Simulation summary

Mg2Pb2S3Se (Pm), neutral Cu interstitial, 32-atom cell, from the pure elements by hybrid DFT (HSE06) (remark: doubtful: it includes the strain energy of another functional's geometry) → defect formation enthalpy ΔH_f 1.82 eV